DFT results

According to DFT (r2SCAN), the hydrogen–aluminum complex (Hᵢ–Al(Hf)) in monoclinic hafnium oxide (P2₁/c) (most stable geometry for each charge state) (remark: not checked against measurements) has a V_rel (q = -2, E_F = VBM) of 1.2 Å³, a charge-state -2 relaxation volume, Fermi level pinned to the conduction band edge of -0.6 Å³, a gradient of formation energy against tensile biaxial strain, (001) plane, charge -2, p-type limit (E_F at VBM) of 70 meV/% and a dE^f/dε under [100] uniaxial tension, charge state -2, E_F = E_V of -94 meV/%.

According to hybrid DFT (HSE06), the antimony–phosphorus complex (Sb(Si)–P(Ge)) in zincblende Si₀.₅Ge₀.₅ (ordered alloy, lowest-energy configuration for each charge state) (remark: not checked against measurements) has a V_rel (q = +1, E_F = VBM) of 9.8 Å³, a charge-state +1 relaxation volume, Fermi level pinned to the conduction band edge of 7.0 Å³, a gradient of formation energy against tensile biaxial strain, (001) plane, charge +1, p-type limit (E_F at VBM) of -67 meV/%, a dE_f/dε for uniaxial stress ∥ [110] (ε > 0 in tension, q = +1, E_F = E_VBM, min. over orientations) of -62 meV/% and a max. dE_f/dε over orientations (uniaxial stress ∥ [110], tensile ε > 0, q = +1, E_F = E_VBM) of -3 meV/%.

According to hybrid DFT (HSE06), the vacancy–phosphorus complex (V(C)–P(Si)) in 3C-silicon carbide (most stable geometry for each charge state) (remark: not checked against measurements) has a V_rel (q = 0) of -2.3 Å³, a biaxial strain coefficient of the defect formation energy ((001) plane, tensile positive), lowest value over all orientations, charge state 0 of 1 meV/%, a max. slope of formation energy vs. (001) biaxial tensile strain across orientational variants of the defect, charge 0 of 129 meV/%, a strain derivative of the defect formation energy for uniaxial stress along [110] (tensile strain positive), charge state 0, minimum over defect orientations of -59 meV/% and a dE_f/dε for uniaxial stress ∥ [110] (ε > 0 in tension, q = 0, max. over orientations) of 196 meV/%.

At the DFT (r2SCAN) level, fluorine in an interstitial position (Fᵢ) in ruthenium monosilicide (Pm3̄m) (lowest-energy site, F coordinated by 1 Si, host Si pushed off lattice sites) (remark: rough, from a coarse k-mesh) shows a relaxation volume ΔV_rel of 16.6 Å³.

At the DD-r²SCAN level, the vacancy–germanium complex (V(N)–Ge(Al)) in aluminum nitride (most stable geometry for each charge state) (remark: not checked against measurements) shows a V_rel (q = 0) of 1.5 Å³, a dE_f/dε for biaxial strain in the (001) plane, tension positive, q = 0 of 188 meV/% and a dE_f/dε (uniaxial stress ∥ [100], tensile ε > 0, q = 0) of 67 meV/%.

According to DFT (r2SCAN), hafnium at the aluminum position (Hf(Al)) in theta-alumina (C2/m) (most stable geometry for each charge state) (remark: not checked against measurements) has a V_rel (q = -1, E_F = VBM) of 13.0 Å³, a charge-state -1 relaxation volume, Fermi level pinned to the conduction band edge of 5.8 Å³, a gradient of formation energy against tensile biaxial strain, (001) plane, charge -1, p-type limit (E_F at VBM) of -290 meV/% and a dE^f/dε under [100] uniaxial tension, charge state -1, E_F = E_V of -104 meV/%.

According to DD-r²SCAN, N on O's site next to N on O's site in wurtzite ZnO (P63mc) (in its lowest form at each charge) (remark: the pair may not be bound; not checked against measurements) has a V_rel (q = -2, E_F = VBM) of 2.2 Å³, a charge-state -2 relaxation volume, Fermi level pinned to the conduction band edge of -2.7 Å³, a gradient of formation energy against tensile biaxial strain, (001) plane, charge -2, p-type limit (E_F at VBM) of -10 meV/%, a dE_f/dε for uniaxial stress ∥ [100] (ε > 0 in tension, q = -2, E_F = E_VBM, min. over orientations) of -10 meV/% and a max. dE_f/dε over orientations (uniaxial stress ∥ [100], tensile ε > 0, q = -2, E_F = E_VBM) of 1 meV/%.

According to DFT (r2SCAN), iron in an interstitial position (Feᵢ) in cubic indium oxide (in the lowest-energy configuration along its migration path) (remark: a rival form or path lies close; not checked against measurements) has a V_rel (q = +2, E_F = VBM) of 11.7 Å³ and a charge-state +2 relaxation volume, Fermi level pinned to the conduction band edge of 22.5 Å³.

At the hybrid DFT (HSE06) level, nitrogen in an interstitial position (Nᵢ) in rutile germanium dioxide (in the lowest-energy configuration along its migration path) (remark: not checked against measurements) shows a V_rel (q = -1, E_F = VBM) of 14.3 Å³ and a charge-state -1 relaxation volume, Fermi level pinned to the conduction band edge of 5.9 Å³.

According to hybrid DFT (HSE06), carbon in an interstitial position (Cᵢ) in zircon-type hafnium silicate (in the lowest-energy configuration along its migration path) (remark: a rival form or path lies close; not checked against measurements) has a V_rel (q = -2, E_F = VBM) of 10.9 Å³ and a charge-state -2 relaxation volume, Fermi level pinned to the conduction band edge of 3.0 Å³.

At the HSEsol level, lithium at the gallium position (Li(Ga)) in beta-gallium oxide (most stable geometry for each charge state) (remark: not checked against measurements) shows a V_rel (q = -2, E_F = VBM) of 3.0 Å³, a charge-state -2 relaxation volume, Fermi level pinned to the conduction band edge of -11.2 Å³, a gradient of formation energy against tensile biaxial strain, (001) plane, charge -2, p-type limit (E_F at VBM) of -43 meV/% and a dE^f/dε under [100] uniaxial tension, charge state -2, E_F = E_V of -4 meV/%.

According to DD-r²SCAN, N on O's site next to a vacancy of In in InGaZnO4 (P2/m) (with its cations ordered, in its lowest form at each charge) (remark: not checked against measurements) has a V_rel (q = 0) of 7.1 Å³.